Calculated properties

compound & symmetry & system & theory & remark & ΔE_f [eV] \\
\hline
PtNiSi2 & P4mm & neutral antisite Ni on the Pt sublattice, 32-atom cell, from the pure elements & GGA-PBE & doubtful: it includes the strain energy of another functional's geometry & 0.0 \\
ordered HgSe0.25Te0.75 & R3m & neutral Te vacancy defect (site 3 of 3), 32-atom cell, from the pure elements & GGA-PBE & - & 1.7 \\